{"formula": "O vacancy with added F near the interface of orthorhombic Hf0.5Zr0.5O2(100) on amorphous SiO2", "case": "0.7 Å from interface 1, on the orthorhombic Hf0.5Zr0.5O2 side", "xc": "HSE06 hybrid DFT", "remark": "one site in one model", "net spin polarization N↑ − N↓ in charge state 0 [μ_B]": 1, "d(F–Hf), shortest bond of the F atom, q = 0 [Å]": 2.119, "partial charge of the fluorine atom from intrinsic atomic orbitals, charge state 0 [e]": -0.50, "largest atomic Hirshfeld spin population, on Zr, charge state 0 [μ_B]": 0.55}